Calculated properties

initially unpassivated silver (111) surface with oxygen adsorbed to an areal density of 4.6 atoms/nm², 0.86 nm² cell / r2SCAN+rVV10 (remark: a rebuilt layer, which a real surface needn't reach; this method missed its lab check on level shifts) / Φ: 5.65 eV / work function shift with respect to the unmodified surface: 1.14 eV
acid hydrolysis of the In–As bond in the InAs cluster model In(OH)₂(H₂O)-AsH₂ by aqueous H₃O⁺, 4 further explicit waters, etchant at 1 mol/L, hydrolysis / LC-ωPBE-D3(BJ)/SMD//B3LYP-D4 (remark: this method missed its lab check; the change with temperature is unreliable; the metal has fewer neighbors than in many solids, so may react far more easily than its film; the metal may hold too few waters; ωB97M-V's barriers on metals are below measured ones) / log10 k (Eyring, per bond, k in s⁻¹, 80 °C, 1 M etchant): 1.8 / log10 k (Eyring, per bond, k in s⁻¹, 160 °C, 1 M etchant): 3.9
baddeleyite-type HfO₂, complex formed by S substituting for O and Lu substituting for Hf (S_{O}–Lu_{Hf}), charge +3, on the O site with 3 Hf at 2.04 to 2.14 Å / r2SCAN / Bader effective charge of an individual O atom at a distance of 1.4 Å from the defect center: -1.30 e / Bader effective charge of an individual O atom at a distance of 2.1 Å from the defect center: -1.32 e / Bader effective charge of an individual O atom at a distance of 2.2 Å from the defect center: -1.36 e / average partial charge from Bader analysis of 2 hafnium atoms 2.8 Å away from the defect center: 2.54 e / Bader effective charge of an individual O atom at a distance of 2.8 Å from the defect center: -1.36 e / Bader effective charge of an individual O atom at a distance of 2.9 Å from the defect center: -1.28 e
diffusion of the interstitial C along the coincidence interface of tetragonal MoSi2(110) with two sheets of graphene, matched at 4:13 surface cells, rotated by 13.9°, graphene strained by 2.1% and 1.8% / RPBE+D4 (remark: the same calculation in r2SCAN missed its lab check; an idealized interface; its electronic state is unsure; its dispersion energy is unsure) / migration activation energy Ea,m parallel to [1̄11]: 1.51 eV / migration energy barrier for the in-plane direction perpendicular to [1̄11]: 1.51 eV / migration barrier along the easiest direction, referenced to bulk: 1.00 eV / migration barrier in the easiest direction minus the bulk's, plus the segregation energy: -2.61 eV
amorphous multicomponent oxide with In, Ga and Zn cations in a mole ratio of 4:1:1, Ga atom (bonded to 4 O at 1.83 to 1.89 Å), defect-free, quenched sample 5 / HSE06 on r2SCAN geometries (remark: such values missed their lab check; a learned potential made the glass; the sign means little, as η is near 1) / ⁷¹Ga C_Q: 8.0 MHz
PtSSe/HfS₂ heterobilayer (top/bottom) in AbC/BaC stacking, upper layer S-Pt-Se bottom to top, sites lettered from the bottom, anions in capitals, strained to a common lattice / LDA (remark: not checked against measurements) / calculated band gap: 0.5 eV
gas-phase oxidative addition Rh(C₂H₄)(acac) + PH₃ -> RhH(C₂H₄)(acac)(PH₂) (acac = acetylacetonate), acac: acetylacetonate / collision theory for hard spheres 5 Å across (remark: not checked against measurements; no saddle was found, and the real rate may be far lower; may be far slower at low pressure) / upper limit to log₁₀ k at 100 °C (high-pressure limit, k in cm³ molecule⁻¹ s⁻¹): -9.4 / upper limit to log₁₀ k at 200 °C (high-pressure limit, k in cm³ molecule⁻¹ s⁻¹): -9.3 / upper limit to log₁₀ k at 300 °C (high-pressure limit, k in cm³ molecule⁻¹ s⁻¹): -9.3 / upper limit to log₁₀ k at 400 °C (high-pressure limit, k in cm³ molecule⁻¹ s⁻¹): -9.3
Al(C2H5)2(acac) adsorbed on Al/Cu-terminated η2-CuAl(001) (axes b < c < a), acac: acetylacetonate / rev-vdW-DF2 / ZPE change on adsorption: -0.01 eV / adsorbate net charge from Bader charge analysis: -1.68 e / ΔΦ upon adsorption (1 adsorbate per 1.48 nm²): -0.21 eV / ω_max of the adsorbate (harmonic): 3056 1/cm
amorphous Ga-Zn oxide (Ga:Zn = 1:1), Zn atom (bonded to 5 O at 1.89 to 2.47 Å), defect-free, quenched sample 8 / r2SCAN (remark: such values missed their lab check; a learned potential made the glass; the sign means little, as η is near 1) / ⁶⁷Zn C_Q: -18.2 MHz / quadrupole asymmetry parameter η: 0.95
ferroelectric Pca2_1 Hf₀.₅Zr₀.₅O₂(001) film sandwiched between Pd(111) electrodes under short-circuit conditions, 8 cation planes thick, ordered alloy, fcc Pd strained to fit the film, abrupt single-domain model, polarization counted from cubic fluorite / r2SCAN+rVV10 (remark: not checked against measurements; the electrode is strained by up to 5.4%) / out-of-plane electric field Ez inside the film (negative if antiparallel to P): 3.7 MV/cm
amorphous indium zinc oxide with an atomic In:Zn ratio of 5:1, O atom (bonded to 4 In; 3.21 Å from the defect) at an O vacancy holding two H (charge +2; as one H on metal and a hydroxyl; the missing O was bonded to 3 In; nearest metals In at 1.9 Å, In at 2.2 Å, In at 2.7 Å, In at 3.1 Å and In at 3.3 Å) / LAK on r2SCAN geometries (remark: such values missed their lab check; a learned potential made the glass; the sign means little, as η is near 1) / C_Q (e²qQ/h) of ¹⁷O: 2.46 MHz
α-AlF₃(011̄2), 5c site, ligand transfer F* + HBr → Br* + HF, which hands Br to a top Al atom (originally bonded to 5 F), 1.92 nm² cell / ωB97M-V//r2SCAN+rVV10 (remark: not checked against measurements) / lowest bound-state energy found, referenced to the separated reactants: -1.18 eV
MgO, Co substituting for Mg (Co_{Mg}), net spin 1 μB at charge +2 and 0 μB at charge +1 / HSE06 (remark: the spin is unsure) / offset ΔQ of the potential energy curve minima for charge states +2 and +1: 0.97 amu^½ Å / maximum atomic displacement between charge states +2 and +1: 0.06 Å
cubic Sc2O3 (Ia-3), interstitial Ag, in the lowest form on its migration path / r2SCAN (remark: a rival form or path lies close; not checked against measurements) / algebraically smallest eigenvalue of Pij, the elastic dipole tensor, in the +1 charge state with EF at the valence-band edge (positive if the crystal expands): 13.7 eV / elastic dipole P_mid (intermediate eigenvalue, positive for outward expansion of the crystal), charge +1, EF = VBM: 17.6 eV / largest principal value of the elastic dipole tensor in charge state +1 with the Fermi level at the VBM (positive for lattice expansion): 17.6 eV
N_S-doped HfS₂ (P-3m1) at 2.08% site fraction, 6.2×10²⁰ N/cm³, bulk layered crystal, periodic array of neutral dopants, at the undoped r2SCAN+rVV10 lattice, no spin-orbit coupling / r2SCAN on r2SCAN+rVV10 geometries (remark: not checked against measurements) / doping-induced valence band edge shift (aligned at the host cores): 0.007 eV / valence-band-edge spectral weight after doping: 96 % / VBM weight on N: 0.3 % / ΔEC on doping (host-core aligned): 0.099 eV / Bloch spectral weight of the CB edge: 95 % / N contribution to the conduction band minimum: 0.4 %
adjacent Nb_W–Cl_S complex in free-standing monolayer 2H-WS₂ / HSE06 (remark: such sites, shapes and spins missed their lab check) / d(Nb–S) to the nearest neighbour at q = -1: 2.44 Å / net atomic charge of Nb from Bader analysis, charge state -1: 1.67 e / d(Cl–W) to the nearest neighbour at q = -1: 2.49 Å / net atomic charge of Cl from Bader analysis, charge state -1: -0.59 e